Calculated properties

compound	system	method	remark	result
AlCl* → Al* + Cl* on CoAl(110) (Al/Co termination)	-	rev-vdW-DF2	-	Al-Cl distance in the transition state (breaking bond) 2.60 Å; magnitude of the transition state's imaginary frequency (rigid slab) 116 cm-1; net Bader charge on the adsorbate in the transition state 0.29 e; zero-point correction to the forward barrier -0.02 eV
Al(CH3)2Cl(a) → Al(CH3)2(a) + Cl(a) on the W(110) facet	-	rev-vdW-DF2	it probably has a faster way to split	Al-Cl distance in the transition state (breaking bond) 2.73 Å; magnitude of the transition state's imaginary frequency (rigid slab) 40 cm-1; net Bader charge on the adsorbate in the transition state -0.10 e; zero-point correction to the forward barrier -0.01 eV
the reaction Al(CH3)2Cl* → Al(CH3)2* + Cl* on Al/Ni-terminated NiAl(110)	-	rev-vdW-DF2	the saddle has no imaginary mode on a rigid slab	Al-Cl distance in the transition state (breaking bond) 3.52 Å; net Bader charge on the adsorbate in the transition state -0.23 e; zero-point correction to the forward barrier -0.02 eV
Al(CH3)2Cl(a) → Al(CH3)2(a) + Cl(a) on the Rh(211) facet	-	rev-vdW-DF2	it probably has a faster way to split	Al-Cl distance in the transition state (breaking bond) 2.54 Å; magnitude of the transition state's imaginary frequency (rigid slab) 69 cm-1; net Bader charge on the adsorbate in the transition state 0.52 e; zero-point correction to the forward barrier 0.00 eV
dissociation of adsorbed AlClI2 into AlI2* and Cl* on Al-terminated Al3Ti(110)	-	rev-vdW-DF2	-	Al-Cl distance in the transition state (breaking bond) 3.13 Å; magnitude of the transition state's imaginary frequency (rigid slab) 64 cm-1; net Bader charge on the adsorbate in the transition state -1.44 e; zero-point correction to the forward barrier -0.01 eV
the reaction AlCl2F* → AlClF* + Cl* on Al-terminated γ-TiAl(110)	-	rev-vdW-DF2	-	Al-Cl distance in the transition state (breaking bond) 3.04 Å; magnitude of the transition state's imaginary frequency (rigid slab) 80 cm-1; net Bader charge on the adsorbate in the transition state -1.49 e; zero-point correction to the forward barrier -0.01 eV
dissociation of adsorbed Al(CH3CH(CH2)CH3)3Cl into adsorbed Al(CH3CH(CH2)CH3)3 and Cl on Al-terminated Al3Ta(110)	-	rev-vdW-DF2	-	Al-Cl distance in the transition state (breaking bond) 3.62 Å; magnitude of the transition state's imaginary frequency (rigid slab) 18 cm-1; net Bader charge on the adsorbate in the transition state -0.96 e; zero-point correction to the forward barrier 0.00 eV
the reaction AlClF2* → AlF2* + Cl* on Al-terminated RuAl(100)	-	rev-vdW-DF2	-	Al-Cl distance in the transition state (breaking bond) 3.40 Å; magnitude of the transition state's imaginary frequency (rigid slab) 34 cm-1; net Bader charge on the adsorbate in the transition state -1.89 e; zero-point correction to the forward barrier -0.04 eV
reaction Al(N(CH3)2)Cl2* → Al(N(CH3)2)Cl* + Cl* on Al-terminated θ-CuAl2(001)	-	rev-vdW-DF2	-	Al-Cl distance in the transition state (breaking bond) 3.11 Å; magnitude of the transition state's imaginary frequency (rigid slab) 69 cm-1; net Bader charge on the adsorbate in the transition state -1.45 e; zero-point correction to the forward barrier -0.02 eV
Al(acac)Cl2* → Al(acac)Cl* + Cl* on the Al/Ir-terminated IrAl(110) surface	acac: acetylacetonate	rev-vdW-DF2	-	Al-Cl distance in the transition state (breaking bond) 2.48 Å; magnitude of the transition state's imaginary frequency (rigid slab) 46 cm-1; net Bader charge on the adsorbate in the transition state -1.11 e; zero-point correction to the forward barrier -0.02 eV
Al(CH3)Cl2(a) → Al(CH3)Cl(a) + Cl(a) on the Co(0001) facet	-	rev-vdW-DF2	an earlier saddle may be higher; a reactant or product has no intact minimum; further bonds break past the saddle	Al-Cl distance in the transition state (breaking bond) 3.07 Å; magnitude of the transition state's imaginary frequency (rigid slab) 28 cm-1; net Bader charge on the adsorbate in the transition state 0.00 e